Simulation summary

r2SCAN run on Fe5S8V (No. 6), -1.6% biaxial strain in the (001) plane finished: largest S–ligand distance in the first coordination shell = 2.397 Å, strain perpendicular to the (001) plane = 1.402 %